compound	space group	method	result
monoclinic Ga2MnMoO6	C2/c	r2SCAN+U	⟨μ_spin(Mn)⟩ including induced moments 5 Bohr magnetons; ⟨μ_spin(Mo)⟩ including induced moments 2 Bohr magnetons
tetragonal Ba2CoNPt	P4/mmm	DFT-r2SCAN	maximum sphere-projected spin moment 1.40 Bohr magnetons
tetragonal Pd7Te2Y	I4/mmm	DFT-r2SCAN	(ρλ)_max (worst transport axis) 27.7 ×10⁻¹⁶ Ω m²
tetragonal Ag2SiTe4Zn	I-42m	DFT-HSE06	computed electronic band gap 0.96 eV